{"formula": "hexagonal RbMgF3", "sg": "P63/mmc", "xc": "DFT-r2SCAN", "ΔHf [eV per atom]": -3.6}
{"formula": "SrMg3SiN4", "sg": "I41/a", "xc": "DFT-r2SCAN", "ΔHf [eV per atom]": -1.2}
{"formula": "Pd3Te4", "sg": "#164", "xc": "DFT-r2SCAN", "ΔHf [eV per atom]": -0.3}
{"formula": "Ta3Nb13", "sg": "#38", "xc": "DFT-r2SCAN", "ΔHf [eV per atom]": 0.0}
{"formula": "RbAlSi3O8", "sg": "#2", "xc": "r2SCAN+rVV10", "ΔHf [eV per atom]": -3.1}
{"formula": "Ta2NiSe4", "sg": "#164", "xc": "r2SCAN+rVV10", "ΔHf [eV per atom]": -0.7}
{"formula": "Mg2C3", "sg": "#58", "expt.": "formation enthalpy 79.5 kJ/mol (298 K)", "xc": "DFT-r2SCAN", "ΔHf [eV per atom]": 0.1}
{"formula": "scheelite-type SrMoO4", "expt.": "formation enthalpy -370 kcal/mol (298 K)", "xc": "vdW-DF-cx", "ΔHf [eV per atom]": -2.7}
{"formula": "Zn2Sc2O5", "sg": "R3m", "xc": "DFT-r2SCAN", "ΔHf [eV per atom]": -2.8}
{"formula": "Li4Fe3Cr3Sb2O16", "sg": "Cm", "xc": "r2SCAN+U", "ΔHf [eV per atom]": -2.1}
{"formula": "LiTi4N4", "sg": "I4/m", "xc": "DFT-r2SCAN", "ΔHf [eV per atom]": -1.7}
{"formula": "HfZr2N4", "sg": "#122", "xc": "DFT-r2SCAN", "ΔHf [eV per atom]": -1.8}
{"formula": "LaPt5Ge2", "sg": "#139", "xc": "DFT-r2SCAN", "ΔHf [eV per atom]": -0.5}
{"formula": "Ca4ZnO5", "sg": "#79", "xc": "DFT-r2SCAN", "ΔHf [eV per atom]": -2.9}
{"formula": "Tb4Ag4Al8H", "sg": "#3", "case": "nonmagnetic calculation", "xc": "DFT-r2SCAN", "ΔHf [eV per atom]": -0.4}
{"formula": "CuGaTeS", "sg": "#9", "xc": "DFT-r2SCAN", "ΔHf [eV per atom]": -0.5}
{"formula": "MgInBr3", "sg": "#62", "xc": "r2SCAN+rVV10", "ΔHf [eV per atom]": -1.3}
{"formula": "MgTi3", "sg": "#221", "xc": "DFT-r2SCAN", "ΔHf [eV per atom]": 0.2}
{"formula": "Sc3Se3S", "sg": "I4132", "xc": "DFT-r2SCAN", "ΔHf [eV per atom]": -2.0}
{"formula": "FeCu3Al6", "sg": "P3m1", "xc": "DFT-r2SCAN", "ΔHf [eV per atom]": -0.2}
{"formula": "HgCd3Pb2", "sg": "#166", "xc": "DFT-r2SCAN", "ΔHf [eV per atom]": 0.0}
{"formula": "Nb6V7", "sg": "#166", "xc": "DFT-r2SCAN", "ΔHf [eV per atom]": 0.0}
{"formula": "VS4I", "sg": "C2/c", "xc": "DFT-r2SCAN", "ΔHf [eV per atom]": -0.5}
{"formula": "NbMn2Pd9", "sg": "P4/mmm", "xc": "DFT-r2SCAN", "ΔHf [eV per atom]": -0.4}